Cs$_2$BaP$_2$O$_6$ (No. 166) / r2SCAN / distance to the next valence band: 0.55 eV
PbInBr$_3$ (No. 11) / r²SCAN+rVV10 / distance to the next valence band: 0.03 eV
CH$_3$NdO$_7$S (No. 76) / r²SCAN+rVV10 / distance to the next valence band: 0.06 eV
Ba$_2$CaIn$_2$O$_6$ (No. 139) / r2SCAN / distance to the next valence band: 0.09 eV
CrSi$_2$ (No. 70) / r2SCAN / distance to the next valence band: 1.95 eV
Ba$_3$Al$_2$Bi$_4$ (No. 15) / r²SCAN+rVV10 / distance to the next valence band: 0.33 eV
LiRa$_2$IO$_6$ (No. 225) / r2SCAN / distance to the next valence band: 0.00 eV
Sr2TeSe5 (P21212) / r²SCAN+rVV10 / distance to the next valence band: 0.00 eV
RaSi$_7$P$_{10}$ (No. 1) / r2SCAN / distance to the next valence band: 0.28 eV
Ba$_2$SnTe$_2$Se$_2$ (No. 11) / r²SCAN+rVV10 / distance to the next valence band: 0.44 eV
SbO2F (Pnna) / r2SCAN / distance to the next valence band: 0.00 eV
(C4H8N10)Cl2·2H2O (P-1) / r²SCAN+rVV10 / distance to the next valence band: 0.27 eV
PbYCuTe3 (Cmcm) / r²SCAN+rVV10 / distance to the next valence band: 0.07 eV
KAuO$_2$ (No. 47) / r2SCAN / distance to the next valence band: 1.51 eV
C$_2$H$_4$N$_2$O$_4$ (No. 2) / r²SCAN+rVV10 / distance to the next valence band: 0.00 eV
CuHgPaTe3 (P21/m) / r²SCAN+rVV10 / distance to the next valence band: 0.03 eV